Calculated properties

rev-vdW-DF2 predicts that the band of the rock of CH3 bonded to Si (the highest in wavenumber of 3 such; 3 modes per cell) at the reacting site before the step SiMe3* → SiMe2* + Me* (earlier: SiMe3(NMe2) dissociates at its bond to NMe2) on uncovered (111) face of iridium (cell covering 1.0 square nanometres) (remark: such values missed their lab check in r2SCAN+rVV10) has an intensity-weighted band centre (harmonic) of 805 cm^-1.
LDA predicts that a 5-layer stack of InSe in AbbA CaaC BccB CaaC AbbA stacking (stacking written from the bottom layer up, anion sites capitalized) (remark: not checked against measurements) has an atom-averaged electrostatic potential of layer 2 minus that of layer 1 (counting from the bottom) of 35.2 mV, an atom-averaged electrostatic potential of layer 3 minus that of layer 2 (counting from the bottom) of 18.5 mV, an atom-averaged electrostatic potential of layer 4 minus that of layer 3 (counting from the bottom) of -18.5 mV and an atom-averaged electrostatic potential of layer 5 minus that of layer 4 (counting from the bottom) of -35.2 mV.
r2SCAN+rVV10 predicts that an unsupported w-ZnO(0001) film (P6_3mc, 7 cation layers) (2×2 cell, with 2 × (OH⁻ added on the positive face and H⁺ added on the negative face), doped with 2 N for O and 1 O vacancy per 36 Å² cell, dopants in the outermost cation layer at the polarization's negative face) (remark: not checked against measurements) has an energy to dissolve nitrogen, consuming NH₃ and producing H₂O of 1.834 eV per N.
rev-vdW-DF2 gives the band of the rock of CH3 bonded to Si (mixed with the antisymmetric Si-C stretch of CH3 bonded to Si; the 2nd highest in wavenumber of 3 such; 2 modes per cell) at the reacting site before the step O-SiMe3* + MgCp2 → O-Mg(C5H5)* + Si(C5H5)Me3 (earlier: SiMe3(NMe2) binds at O-H and loses NMe2 as HNMe2) on α-cristobalite SiO₂(101) surface with 4.9 single silanol groups per nm² (cell covering 1.6 square nanometres) (remark: not checked against measurements) an infrared intensity per cell for polarization perpendicular to the surface of 0.2 km/mol.
r2SCAN predicts that an ordered alloy with Mg substituting for 1 of 16 W atoms in wolfram (W) in Im-3m (W₁₅Mg cell in Pm-3m, no net charge, uniaxial-stress tension in [100], other stress components zero) has a transverse strain along [010] at 15% tensile strain of -4.5 %, a transverse strain along [010] at 17.5% tensile strain of -5.4 % and a transverse strain along [010] at 20% tensile strain of -6.4 %.
rev-vdW-DF2//r2SCAN+rVV10 gives the reaction Ti* + 4 F* + 3 Ga(NMe2)3(g) → Ti vacancy + TiF(NMe2)3(g) + 3 GaF(NMe2)2(g) at a top Ti atom (originally bonded to 4 O and 2 F) on fluorinated anatase TiO₂(101), with 10.3 F per nm² (simulation cell with a 1.16 nm² cross-section parallel to the surface) (remark: r2SCAN+rVV10 missed its lab check on which materials etch) a ΔE_overall per atom removed of 3.50 eV.
LC-ωPBE-D3(BJ)/SMD//B3LYP-D4 predicts that the aqueous cleavage of the Si-Si bond of Si(OH)3-SiH2CH3 (a cluster model of carbon-doped silicon) by F⁻ (3 further explicit waters, etchant at 1 mol/L, associative path) (remark: this method missed its lab check) has a Gibbs free energy of the reactant complex relative to the separated reactants at 25 °C of 20.7 kJ mol⁻¹, a ΔG‡(TS1) vs. separated reactants (Si–F formation, 25 °C) of 48.4 kJ mol⁻¹, a Gibbs free energy of the first intermediate (adduct) relative to the separated reactants at 25 °C of 44.3 kJ mol⁻¹, a ΔG_TS2 (Si-Si breaking, T = 25 °C, relative to the free reactants) of 99.3 kJ mol⁻¹, a Gibbs free energy of the second intermediate (bond cleaved, new group on the central atom) relative to the separated reactants at 25 °C of 72.3 kJ mol⁻¹ and a Gibbs free energy of the product complex relative to the separated reactants at 25 °C of -71.3 kJ mol⁻¹.
r2SCAN+rVV10 gives a free-standing (100) film of 8 cation layers cut from tetragonal (P42/nmc) Hf0.5Zr0.5O2 (indexed on a 3.6 × 3.6 × 5.2 Å cell, Hf and Zr in alternate planes, with 3 HF taken up on each face per 37 Å² cell) (remark: not checked against measurements; it may have no barrier to the lower form; sensitive to the arrangement of H; only metastable) a mean bond length of F bound to 1 cation (at the face with the higher vacuum level) of 1.96 Å, a mean Bader charge of F bound to 1 cation (at the face with the higher vacuum level) of -0.73 e, a mean M–(μ_2-F) bond distance on the face with the higher vacuum energy level of 2.18 Å, an average Bader charge of F bonded to 2 cations at the surface with the higher vacuum level of -0.79 e, a mean M–(μ_3-O) bond distance on the face with the higher vacuum energy level of 2.09 Å and an average Bader charge of O bonded to 3 cations at the surface with the higher vacuum level of -1.29 e.
HISS predicts that a Re_Ga center in monoclinic gallium sesquioxide (6-fold O-coordinated Ga site, mean distance 2.00 Å, total magnetic moment 2 μB for q = +2 and 3 μB for q = +1) (remark: this method missed its lab check) has a trap level Et − Ev (2+/+) of 2.18 eV and a trap depth Ec − Et (2+/+) of 3.21 eV.
PBEsol on HSE06 geometries predicts that the V_O–Nb_Hf center in m-hafnium(IV) oxide (charge -1, spin 1, on the O site with 4 Hf at a mean 2.20 Å, about C1 symmetry, nucleus: O with 2 Hf at 2.00 to 2.07 Å and 1 Nb at 2.14 Å, 2.14 Å from the atom with the most spin) has a Fermi contact hyperfine coupling a_iso of ¹⁷O of 3.04 MHz, an anisotropic part b of the ¹⁷O hyperfine interaction (A∥ = a_iso + 2b) of -1.83 MHz, a ¹⁷O nuclear quadrupole coupling e²Qq/h of -1.35 MHz and a Voronoi atomic spin population ρ of 0.077 electrons.
r2SCAN+rVV10 predicts that the reaction NH2(g) + H* → NH3(g) (abstraction by a radical) at a surface C atom on H-covered diamond(111) (0.88 nm² cell) has a d(N–H) at the TS (bond formed) of 1.40 Å, a TS bond length of the C–H bond that is cleaved of 1.26 Å and a lower bound on the size of the imaginary frequency along the reaction coordinate at the TS of 1011 cm^-1.
rev-vdW-DF2 gives atomic H adsorbed on Ru/Si-terminated CsCl-type RuSi(110) precovered with 10.3 F per nm² (0.97 nm² cell) (remark: the surface itself rearranges; the layer rearranges into a lower form than its reference; an adsorbed state may be short-lived; the layer has a lower arrangement that the search missed; the search may have missed a lower arrangement of the layer; may include a further rebuilding of the surface; the layer is metastable) a shortest H–Ru bond length between adsorbate and surface of 1.68 Å and a shortest H–Si bond length between adsorbate and surface of 1.80 Å.
r2SCAN predicts that silicon solute at the Σ11[1-10](332) symmetrical tilt grain boundary in face-centered cubic copper (solute on the Cu site 1.4 Å away from the interface plane, boundary area of 1.20 nm² per solute atom) (remark: this method missed its lab check) has a segregation energy from substitutional solution in bulk copper (negative when the solute is bound) of -0.08 eV.
optB88-vdW//rev-vdW-DF2 gives N(CH₃)₃ release from AlH₃(N(CH₃)₃)* on Ru(0001) precovered with 11.8 F per nm², leaving AlH₃* and N(CH₃)₃* (1.02 nm² of surface per periodic cell) (remark: the same calculation in rev-vdW-DF2 missed its lab check on clean surfaces' barriers; any barrier to entering the layer is left out; only an estimate, as no saddle converged) a transition-state energy relative to the gas-phase reactant of -1.49 eV.
HISS + one-dimensional multiphonon theory with HSE06 coupling predicts that the Nᵢ–As_N center in gallium mononitride (GaN) (total magnetic moment 0 μB for q = +3 and 1 μB for q = +2) (remark: it has rearranged away from the named sites; one charge is never the lowest (negative U); one vibration describes it poorly; from an extrapolated curve; near or past the s-wave limit, so it only shows fast capture; such values missed their lab check badly, and real capture can be far faster) has a direct multiphonon electron capture cross-section at 300 K, charge state +3 of 9.6e-13 cm².
r2SCAN predicts that an O atom (bonded to 4 In; 3.98 Å from the defect) at an O vacancy with one H 2.5 Å away (charge -1; as H on metal; the missing O was bonded to 2 In and 2 Zn; the metals nearest to the vacant site are In at 1.7 Å, Zn at 1.8 Å, In at 2.1 Å, Zn at 2.3 Å and Ga at 3.4 Å) in amorphous InGaZnO4 of low density (5.24 g/cm³) (remark: such values missed their lab check; a learned potential made the glass; it may ionize in a larger cell; metals trap two of the electrons, and in HSE06 such forms are almost never as stable as charge +1) has a ¹⁷O QCC (C_Q) of -2.33 MHz and a quadrupolar asymmetry parameter ηQ of 0.73.